{"compound": "Re1 S6 V2", "space_group": "Cm", "system": "uniaxial strain ε = -1.5% along [010]", "method": "HSEsol+SOC", "density of electronic states g(E) within roughly 0.2 eV on either side of the Fermi level [states/eV per atom]": 0.304}
{"compound": "Co1 F4 Rb2", "space_group": "I4/mmm", "method": "DFT (r2SCAN)", "density of electronic states g(E) within roughly 0.2 eV on either side of the Fermi level [states/eV per atom]": 0.613, "spin polarization around the Fermi energy [%]": -100, "max. atomic spin moment ms [μB]": 2.749}
{"compound": "Hf1 Mn4 W1", "space_group": "F4̄3m", "method": "WC", "density of electronic states g(E) within roughly 0.2 eV on either side of the Fermi level [states/eV per atom]": 1.627}
{"compound": "Pb2 Se3", "space_group": "R3̄c", "method": "rev-vdW-DF2", "density of electronic states g(E) within roughly 0.2 eV on either side of the Fermi level [states/eV per atom]": 0.944}
{"compound": "V4InAlC2", "space_group": "P-6m2", "system": "at 9 GPa", "method": "DFT-PBEsol", "density of electronic states g(E) within roughly 0.2 eV on either side of the Fermi level [states/eV per atom]": 0.571}
{"compound": "Rh1 Ti2", "space_group": "I4/mmm", "system": "uniaxial strain ε = +3% along [001]", "method": "DFT-PBEsol", "density of electronic states g(E) within roughly 0.2 eV on either side of the Fermi level [states/eV per atom]": 0.456, "mean Fermi speed [10⁵ m/s]": 4.296, "strain energy [meV/atom]": 6.816, "uniaxial stress (tension positive) [GPa]": 4.837}
{"compound": "Ti5ZnSn2", "space_group": "I4/mmm", "system": "on the lattice of Ti5ZnGa2", "method": "DFT (LDA)", "density of electronic states g(E) within roughly 0.2 eV on either side of the Fermi level [states/eV per atom]": 0.917}
{"compound": "Co4 Fe3 Mn3", "space_group": "P3m1", "method": "DFT (r2SCAN)", "density of electronic states g(E) within roughly 0.2 eV on either side of the Fermi level [states/eV per atom]": 0.914, "spin polarization around the Fermi energy [%]": -67.63, "max. atomic spin moment ms [μB]": 3.675}
{"compound": "Hf1 O6 Sr1 Ti2", "space_group": "P4/mmm", "method": "optB88-vdW", "density of electronic states g(E) within roughly 0.2 eV on either side of the Fermi level [states/eV per atom]": 0.484}
{"compound": "rock-salt InN", "space_group": "Fm-3m", "method": "DFT (LDA)", "density of electronic states g(E) within roughly 0.2 eV on either side of the Fermi level [states/eV per atom]": 0.038}
{"compound": "Co3GaAl2In", "space_group": "C2/m", "system": "-3% biaxial strain in the (001) plane", "method": "DFT (r2SCAN)", "density of electronic states g(E) within roughly 0.2 eV on either side of the Fermi level [states/eV per atom]": 0.381, "spin polarization around the Fermi energy [%]": 24.61, "max. atomic spin moment ms [μB]": 0.569}
{"compound": "Mn2IrRh2PtAl2", "space_group": "P-4m2", "method": "hybrid DFT (HSE06)", "density of electronic states g(E) within roughly 0.2 eV on either side of the Fermi level [states/eV per atom]": 0.129, "spin polarization around the Fermi energy [%]": 14.70, "max. atomic spin moment ms [μB]": 4.190}
{"compound": "Cu2 In2 Pd3", "space_group": "R3̄m", "system": "+1% equibiaxial strain in (0001)", "method": "DFT (r2SCAN)", "density of electronic states g(E) within roughly 0.2 eV on either side of the Fermi level [states/eV per atom]": 0.344, "strain energy [meV/atom]": 2.655, "avg. in-plane stress (+ = tension) [GPa]": 2.667}
{"compound": "Co1 Ni1 Pt1 Si3", "space_group": "Pmm2", "system": "-0.5% equibiaxial strain in (100)", "method": "DFT (r2SCAN)", "density of electronic states g(E) within roughly 0.2 eV on either side of the Fermi level [states/eV per atom]": 0.521, "strain energy [meV/atom]": 0.241, "avg. in-plane stress (+ = tension) [GPa]": -0.418}
{"compound": "Zr3Ga3Al2", "space_group": "Pmmm", "system": "+1.5% biaxial strain in the (100) plane, other dimensions held", "method": "DFT (r2SCAN)", "density of electronic states g(E) within roughly 0.2 eV on either side of the Fermi level [states/eV per atom]": 0.464, "strain energy [meV/atom]": 5.920, "avg. in-plane stress (+ = tension) [GPa]": 3.317}
{"compound": "Ge1 Rh4 Ti1 Zn2", "space_group": "P4/mmm", "system": "+1% equibiaxial strain in (001)", "method": "WC", "density of electronic states g(E) within roughly 0.2 eV on either side of the Fermi level [states/eV per atom]": 0.334}
{"compound": "Al3 Nb1 Ru4", "space_group": "Cmmm", "system": "+1.6% equibiaxial strain in (100)", "method": "LDA (VWN)", "density of electronic states g(E) within roughly 0.2 eV on either side of the Fermi level [states/eV per atom]": 0.504}
{"compound": "Nb2As2P", "space_group": "Cm", "method": "DFT-PBEsol", "density of electronic states g(E) within roughly 0.2 eV on either side of the Fermi level [states/eV per atom]": 0.522}
{"compound": "In2 Se1", "space_group": "C2/m", "system": "+2.4% equibiaxial strain in (100), other strain components zero", "method": "DFT-PBEsol", "density of electronic states g(E) within roughly 0.2 eV on either side of the Fermi level [states/eV per atom]": 0.135, "strain energy [meV/atom]": 6.808, "avg. in-plane stress (+ = tension) [GPa]": 1.716}
{"compound": "Co2 Ir3 Rh1 W4", "space_group": "C2", "method": "optB88-vdW+SOC", "remark": "doubtful", "density of electronic states g(E) within roughly 0.2 eV on either side of the Fermi level [states/eV per atom]": 0.900}
{"compound": "O1 Sn3", "space_group": "P4/mmm", "method": "hybrid DFT (HSE06)", "remark": "doubtful", "density of electronic states g(E) within roughly 0.2 eV on either side of the Fermi level [states/eV per atom]": 0.279, "mean Fermi speed [10⁵ m/s]": 11.83}
{"compound": "1T-PdSe₂", "method": "DFT (r2SCAN)", "density of electronic states g(E) within roughly 0.2 eV on either side of the Fermi level [states/eV per atom]": 0.372, "mean Fermi speed [10⁵ m/s]": 4.973}
{"compound": "Bi1 Pt1 Se1", "space_group": "Pmn2₁", "system": "shear strain of +2.25% between the [001] and [100] directions", "method": "rSCAN", "density of electronic states g(E) within roughly 0.2 eV on either side of the Fermi level [states/eV per atom]": 0.525}
{"compound": "Ga1 In2 S1 Te2", "space_group": "P4mm", "system": "under an applied pressure of 4 GPa", "method": "HSE06+D3(BJ)", "density of electronic states g(E) within roughly 0.2 eV on either side of the Fermi level [states/eV per atom]": 0.288}